Calculated properties

According to r²SCAN+rVV10, the reaction O-SnMe3* + H2O → O-SnMe2(OH)* + CH4 (co-reactant's ligand exchange; following O-H* + SnMe4 → O-SnMe3* + CH4; the grafted Sn is bonded to one O of the surface) on hydroxylated bixbyite In2O3(111), with 3.4 bridging OH per nm² (1.78 nm² cell) has a Sn-O bond length of the newly formed bond in the product of 1.98 Å and a H-O bond length of the newly formed bond in the product of 0.97 Å.